Calculated properties

SrAg₂TeS (Cmcm, orthorhombic) by r2SCAN => hole mass (harmonic mean over directions) 0.325 m_e
MgZn₃Cd₂S₄Se₂ (P1, triclinic) by r2SCAN => hole mass (harmonic mean over directions) 0.462 m_e, median energy of the optical transitions 6.401 eV, energy of mixing from Mg2CdS2Se and Zn2CdS2Se in the Cmc21 structure 3.790 meV/atom
TlCdInBr₆ (P312, trigonal) by SG4 => hole mass (harmonic mean over directions) 0.805 m_e
BaSI (C2/m, monoclinic) by WC => hole mass (harmonic mean over directions) 1.454 m_e
InAlPSb (P3m1) by r2SCAN => hole mass (harmonic mean over directions) 0.211 m_e
K₃Cl₂I (P3̄m1, trigonal) by LDA => hole mass (harmonic mean over directions) 1.245 m_e
K₂HfH₂F₄ (Amm2, orthorhombic) by optB86b-vdW (remark: doubtful) => hole mass (harmonic mean over directions) 3.198 m_e
Cd₃HgS₃Se (Cm, monoclinic) by r2SCAN => hole mass (harmonic mean over directions) 0.268 m_e
Cd₂BiSbO₆ (R3, rhombohedral) by r2SCAN => hole mass (harmonic mean over directions) 2.188 m_e, shear modulus (Hill average) 43.07 GPa, Young's modulus (Hill average) 115.9 GPa, elastic constant C11 227.2 GPa, elastic constant C12 134.6 GPa, elastic constant C13 80.13 GPa
Pb₂CdSe₂Te (P3̄m1, trigonal) by r2SCAN => hole mass (harmonic mean over directions) 0.509 m_e
Al4SeS5 (Cm) by HSE06+D3(BJ) => hole mass (harmonic mean over directions) 0.706 m_e, shear modulus (Hill average) 25.48 GPa, Young's modulus (Hill average) 65.59 GPa, highest zone-centre vibration of the computed cell 516.4 cm⁻¹, energy of mixing from Al2S3 and Al2Se3 in the Cmc21 structure 10.89 meV/atom, Poisson's ratio (Hill average) 0.287
LuScS₂Br₂ (Pmm2, orthorhombic), atomically thin sheet, number of layers: 1 by MS-B86bl => hole mass (harmonic mean over directions) 0.485 m_e
Cd₂Zn₄STe₂Se₃ (Cm, monoclinic) by r2SCAN => hole mass (harmonic mean over directions) 0.264 m_e, energy of mixing from Cd2Zn4STe5 and Cd2Zn4SSe5 in the Cm structure 4.085 meV/atom
CoSb2O3Br2 (P-1) by r2SCAN+rVV10 (remark: not the ground state; doubtful) => hole mass (harmonic mean over directions) 1.998 m_e
Sc₂GaAlO₆ (R3̄, rhombohedral) by r2SCAN => hole mass (harmonic mean over directions) 1.183 m_e, shear modulus (Hill average) 93.89 GPa, Young's modulus (Hill average) 238.1 GPa, elastic constant C11 381.2 GPa, elastic constant C12 173.4 GPa, elastic constant C13 73.21 GPa
ZrTeHI (R3m, rhombohedral), atomically thin sheet, 2 ML by r2SCAN+D3(BJ) => hole mass (harmonic mean over directions) 0.689 m_e